First-principles data

Crystal, System, Theory, Remark, Length of the In–C bond [Å], Minimum adsorbate–substrate bond length d(In–Ge) [Å], Distance from In to the farthest surface Ge atom bonded to it [Å], Vertical position with respect to the top non-H surface atom prior to adsorption [Å]
clean Ge(100)-p(2×2) surface with asymmetric dimers, "In atom (in CH3In; bonded to C, and to 2 Ge of the surface) of the adsorbed product of the step InMe2* → InMe* + Me* (earlier: InMe3 dissociates at its bond to Me), adsorbate coverage of 0.78 per nm²", r²SCAN+rVV10, the product may have lower forms, 2.17, 2.68, 2.69, 1.2